DFT results

At the CCSD(T)//ωB97X-D3(BJ) level, the gas-phase dissociative electron attachment e⁻ + AsCl2(NCO) → AsCl(NCO)⁻ + Cl (remark: not checked against measurements) shows a thermochemical threshold energy at 0 K of 1.28 eV. At the CCSD(T)//ωB97X-D3(BJ) level, dissociative electron capture by gaseous ReI$_2$ to give ReI + I⁻ (remark: not checked against measurements; a ground state's spin is unsure) shows a thermochemical threshold energy at 0 K of 0.34 eV. At the CCSD(T)//ωB97X-D3(BJ) level, dissociative electron ionisation of isolated Sb(SiH$_3$)$_3$ (products: Sb(SiH$_3$)$_2$, SiH$_3$⁺, 2 e⁻) (remark: not checked against measurements) shows a thermochemical threshold energy at 0 K of 10.59 eV. According to r2SCAN-D4//ωB97X-D3(BJ), the gas-phase dissociative ionization e⁻ + Ru(CO)3(PMe3) → Ru(CO)3⁺ + PMe3 + 2 e⁻ (remark: not checked against measurements) has a thermochemical threshold energy at 0 K of 9.93 eV.